Computed values

C2SbV (space group #160), two-dimensional (2D) nanosheet, 2 layers / LDA (remark: doubtful) / IP 5.98 eV
GeO3Ti (space group #148), two-dimensional (2D) nanosheet, 2 layers / r²SCAN+rVV10 (remark: doubtful: the cells may differ in a second way, such as a distortion that only some of them made, so their differences needn't come from the stated change) / IP 5.60 eV
Sb2SnTe4 (space group #166), two-dimensional (2D) nanosheet, 1 layer / LAK / IP 4.78 eV
SSeW (space group #160), two-dimensional (2D) nanosheet, 4 layers / LDA (remark: doubtful) / IP 5.83 eV
lanthanum copper oxytelluride (space group #129), (100) surface plane, 10.3 Å film / PBEsol / IP 3.19 eV
As3Ga5Sb2 (space group #5), (100) surface plane, 14.1 Å film / PBE / IP 4.39 eV
Al4As3GaSb2 (space group #160), (11-20) surface plane, 8.3 Å film / r2SCAN / IP 5.29 eV
hafnium(IV) oxide, (100) surface slab, about 9 Å thick, with Sn for the outermost Hf / PBEsol / IP 5.38 eV
Al2SeTe (space group #160), two-dimensional (2D) nanosheet, 4 layers / PBE+D3(BJ) (remark: doubtful) / IP 4.72 eV
BiSbSe3 (space group #8), two-dimensional (2D) nanosheet, 2 layers / PBE+D3(BJ) (remark: doubtful) / IP 5.50 eV
CaCd2As2 (space group P-3m1), (11-20) surface, 4.5 Å film / PBE0@PBE / IP 5.42 eV
zinc-blende GeSi (space group #216), (110) surface plane, 7.9 Å film, hydrogen-capped / HSE06@PBE / IP 4.90 eV
In2PAs (space group R3m), (11-20) surface, 8.6 Å film / PBE+D3(BJ) / IP 4.93 eV
CdTe2Zn, (11-20) surface slab, about 9 Å thick ({110} on the underlying cubic axes) / PBE / IP 5.23 eV
B1 strontium monoxide, (110) surface plane, 3.6 Å film / LDA / IP 3.49 eV
AsIn3P2 (space group #156), (11-20) surface plane, 4.3 Å film / B3LYP / IP 5.79 eV
rhombohedral germanium(II) telluride, (11-20) surface plane, 12.5 Å film / HSE06@PBE / IP 4.82 eV
MgPbSSe (space group #160), (11-20) surface plane, 4.0 Å film / LDA / IP 5.53 eV
CdHgSSe (space group R3m), (11-20) surface, 8.6 Å film / PBE / IP 5.68 eV
diindium pentatelluride (space group #36), two-dimensional (2D) nanosheet, 1 layer / r²SCAN+D4 / IP 5.21 eV
plumbous bromide, two-dimensional (2D) nanosheet / HSE06 / IP 7.45 eV
beta-trisilicon tetranitride (space group #176), (0001) surface plane, 5.8 Å film / revPBE+D3 / IP 6.01 eV
calcium dicarbide-II, (010) surface plane, 6.1 Å film / PBEsol / IP 4.89 eV
AsBi2SbSe3Te3, two-dimensional (2D) nanosheet / HSE06 (remark: doubtful) / IP 5.86 eV
ZnSiN2 (space group R-3m), (11-20) surface, 8.5 Å film / PBE / IP 5.25 eV
MgO2Sn (space group #11), (010) surface plane, 7.0 Å film / HSE06+D3(BJ) / IP 5.19 eV
Bi3SbTe6 (space group #6), two-dimensional (2D) nanosheet, 1 layer / rev-vdW-DF2 / IP 5.43 eV
carbon dioxide (space group #152), (0001) surface plane, 6.1 Å film / r2SCAN / IP 9.67 eV
BiS4SbSn (space group #160), two-dimensional (2D) nanosheet, 2 layers / PBE0@PBE (remark: doubtful) / IP 6.43 eV
2H-copper indium oxide, (11-20) surface plane, 4.9 Å film / PBE / IP 4.36 eV
Al5As2N3 (space group #119), (100) surface plane, 3.5 Å film / PBE / IP 3.73 eV
GaInO3 (space group #148), (10-11) surface plane, 8.6 Å film / PBE / IP 6.40 eV